First-principles data

Fe₂NiSe₄ in C2/m, -0.75% equibiaxial strain in (001) by PET-OMat-S (machine-learned potential) → strain energy 0.995 meV/atom, avg. in-plane stress (+ = tension) -1.248 GPa
Al₃Pt₂Ru₄Ti₃ in P3̄m1 by MACE-MPA-0 (machine-learned potential) → cell volume per atom 14.4 A^3/atom
Cr₂VHf₂N₅ in R3m by SevenNet-l3i5 (machine-learned potential) → single-crystal elastic constant C44 56.86 GPa, Hill-averaged Poisson ratio 0.384, longitudinal sound velocity vl (polycrystalline) 5.556 km/s, polycrystalline transverse sound velocity 2.414 km/s, Debye temperature from elastic constants 378.4 K
Nb₃Hf₃Ge₂Si in P6̄2m, constrained to the Ti₃Nb₃Ge₂Si lattice by DFT (r2SCAN) → mean NN distance 2.605 angstrom, average distance from the Hf site to its 12 nearest neighbors 2.855 angstrom
IrGe₂ in Fm3̄m by DFT (PBEsol) → cell volume per atom 17.2 A^3/atom
Cr2Mn3Al in P4/mmm, +0.75% biaxial strain in the (100) plane by DFT (PBEsol) → DOS near EF (about ±0.2 eV) 0.706 states/eV per atom, strain energy 1.784 meV/atom, avg. in-plane stress (+ = tension) 3.577 GPa
Ge2BiSc3Te8 in Pm, +1.5% uniaxial strain along [010] by r²SCAN+rVV10 → a-axis lattice constant 7.185 angstrom, lattice parameter b 4.197 angstrom, ρ 5.852 g/cm^3, mean NN distance 2.879 angstrom, shortest Te–neighbor distance in the first coordination shell 2.790 angstrom, largest Te–ligand distance in the first coordination shell 3.366 angstrom
La4LuZr3Bi2Sb2 in C2 by r²SCAN+D3(BJ)-ATM (remark: doubtful: it includes the strain energy of another functional's geometry) → formation energy -0.83 eV/atom